DFT results

Sc2CuO4 in I4/mmm was studied in PBEsol+DMFT, where its maximum dynamically screened moment of a d shell in the paramagnetic state equals 0.235 μB, its largest unscreened (instantaneous) d-shell local moment equals 0.808 μB and its quasiparticle mass enhancement factor m*/mb equals 2.168.

cadmium aluminate in P2₁/m, #11 was studied in PBEsol, where its calculated minimum direct band gap equals 2.528 eV.